hydroxylated α-Al2O3(1-102), with 4.1 terminal OH and 4.1 bridging OH per nm², after adsorbing 4.9 HF per nm², 1.22 nm² cell by r2SCAN+rVV10 (remark: from a provisional projection; the starting surface has a lower form) -> mean F-Al ICOHP (added F bonded to 1 Al) -6.64 eV, mean F-Al bond order ICOBI (added F bonded to 1 Al) 0.48